Q: What does LDA give for Ga2SeSTe (space group Cc, No. 9) (strained +3% in shear between [010] and [001])?
A: The onset of strong absorption (10 per μm) is 2.353 eV, the reflectance at 589 nm is 29.80 %, the refractive index at 589 nm is 3.375, the extinction coefficient at 589 nm is 0.299, the refractive index at 193 nm is 1.763 and the extinction coefficient at 193 nm is 1.980.